Rh2 Sb1 Te3 (space group #6) by r2SCAN meta-GGA => imaginary part of the interband dielectric function at 3 eV 20, imaginary part of the interband dielectric function at 5 eV 7.2
TiAl3 (space group I4/mmm) by r2SCAN meta-GGA => imaginary part of the interband dielectric function at 3 eV 19, imaginary part of the interband dielectric function at 5 eV 19
Ge1 Ta2 (space group #140) by r2SCAN meta-GGA => imaginary part of the interband dielectric function at 0.5 eV 54, imaginary part of the interband dielectric function at 0.75 eV 42, imaginary part of the interband dielectric function at 1 eV 29, imaginary part of the interband dielectric function at 1.25 eV 23, imaginary part of the interband dielectric function at 1.5 eV 21, imaginary part of the interband dielectric function at 2 eV 22
Al1 Ga1 Ti1 Zn1 (space group #47) by r2SCAN meta-GGA => imaginary part of the interband dielectric function at 0.5 eV 12, imaginary part of the interband dielectric function at 0.75 eV 12, imaginary part of the interband dielectric function at 1 eV 12, imaginary part of the interband dielectric function at 1.25 eV 14, imaginary part of the interband dielectric function at 1.5 eV 18, imaginary part of the interband dielectric function at 2 eV 21
Sr3Pt4Sb4 (space group Immm) by r2SCAN+rVV10 => imaginary part of the interband dielectric function at 0.5 eV 40, imaginary part of the interband dielectric function at 0.75 eV 29, imaginary part of the interband dielectric function at 1 eV 28, imaginary part of the interband dielectric function at 1.25 eV 27, imaginary part of the interband dielectric function at 1.5 eV 21, imaginary part of the interband dielectric function at 2 eV 12
Ge4 In1 Sr2 Zn3 (space group #115) by r2SCAN meta-GGA => imaginary part of the interband dielectric function at 0.5 eV 15, imaginary part of the interband dielectric function at 0.75 eV 9.8, imaginary part of the interband dielectric function at 1 eV 10, imaginary part of the interband dielectric function at 1.25 eV 12, imaginary part of the interband dielectric function at 1.5 eV 16, imaginary part of the interband dielectric function at 2 eV 23
As5 Ca1 La4 (space group #71) by r2SCAN+rVV10 => imaginary part of the interband dielectric function at 3 eV 5.9, imaginary part of the interband dielectric function at 5 eV 7.2
Co1 Cu2 Ga1 (space group #216) by r2SCAN meta-GGA => imaginary part of the interband dielectric function at 3 eV 7.2, imaginary part of the interband dielectric function at 5 eV 8.9